Al2O3 on a 4H-SiC(0001) substrate, O vacancy (charge +2; 5.3 Å into the amorphous Al2O3 from the interface at the C face (000-1) of 4H-SiC; nearest its centre are Al at 2.0 Å, O at 2.2 Å and O at 2.5 Å) in a stack / PBEsol on HSE06 geometries (remark: atoms' shifts narrowly missed their lab check; one small model of the interface; includes a wider rearrangement of the stack) / O 1s ΔBE due to the defect (initial state, single atom, r = 3.3 Å from the defect centre): 0.25 eV / initial-state O 1s BE shift due to the defect for the atom with the lower of 2 distinct values 3.4 Å from its center: 0.34 eV / defect-induced O 1s core-level binding energy shift (initial-state approximation, single atom at 3.4 Å from the defect centre, higher-valued of 2 groups there): 0.91 eV / Al 2p ΔBE due to the defect (initial state, single atom, r = 3.5 Å from the defect centre): 0.51 eV / O 1s ΔBE due to the defect (initial state, single atom, r = 3.6 Å from the defect centre): 0.50 eV
clean β-Ga2O3(010) surface, etch step *OH + *OH → *O + H2O(g) (H2O forming from OH and a neighbouring OH; once the site has reacted with 2 HCl), supercell cross-section 1.37 nm² / HSE06-D3(BJ)//r2SCAN+rVV10 (remark: not checked against measurements; includes a rearrangement after desorption; the surface is metastable, as it has a lower form) / energy required to desorb the volatile reaction product: 1.38 eV
amorphous In-Ga-Zn-O (In:Ga:Zn = 3:1:1), In atom (neighbours O at 2.10, 2.11, 2.20 and 2.21 Å; H at 1.82 Å; nearest metal In at 3.24 Å; 1.82 Å from the defect) at an O vacancy with one H 3.9 Å away (charge +1; as H on metal; the missing O was bonded to 1 In and 3 Zn; the metals nearest to the vacant site are Zn at 2.0 Å, Zn at 2.1 Å, Zn at 2.4 Å, In at 2.5 Å and In at 3.0 Å) / HSE06 ΔSCF on r2SCAN geometries (remark: not checked against measurements; a learned potential made the glass; without the cell's charged background, about 0.2 eV higher per unit of positive charge) / In 3d binding energy relative to the average for indium in the defect-free film: 0.26 eV
NiSi [Pnma], C trapped at a vacancy of Si, C next to 5 Ni, including the vacancy's formation, C taken from diamond, removed Si referred to the pure element / PBEsol on rescaled r2SCAN geometries (remark: not checked against measurements) / energy of solution ΔE_sol (ZPE not included): 3.52 eV